Simulation summary

Formula & Space group & Theory & net magnetization [μB per atom] \\
\hline
VTe₂ (vanadium telluride) & No. 187 & TPSS & 0.3 \\